{"formula": "InGaZnO4 in a low-density amorphous state at 4.75 g/cm³", "case": "O atom (bonded to 3 In and 1 Ga; to 2 In and 1 Ga without the defect; 3.49 Å from the defect) at interstitial H (charge +1; as a hydroxyl; nearest metals Zn at 2.4 Å, Ga at 2.5 Å, Ga at 2.6 Å, In at 2.8 Å and In at 3.0 Å)", "xc": "LAK on r2SCAN geometries", "remark": "such values missed their lab check; a learned potential made the glass; includes a lasting rearrangement of the glass", "C_Q(¹⁷O) [MHz]": -2.87}